DFT results

GFN1-xTB (tight binding) run on SnC6Si (P3m1) finished: volume = 8.8 Å³/atom
PET-OMAD-S+D3(BJ) (machine-learned potential) run on Lu5YO9 (P3m1) (remark: doubtful: it relaxed to a cell whose proportions differ from the given one's by over 8%) finished: elastic constant C44 = 131.8 GPa, Poisson's ratio (Hill average) = 0.197, longitudinal speed of sound in a polycrystal = 5.655 km/s, transverse speed of sound in a polycrystal = 3.472 km/s, elastic Debye temperature = 496.6 K
revPBE0 run on MgZn2In2Se6 (P1) finished: calculated band gap = 2.67 eV
HSE06 run on Ba4PtP (P2/m), -1% biaxial strain in the (010) plane finished: density of states within about 0.2 eV of the Fermi level = 0.525 states/eV per atom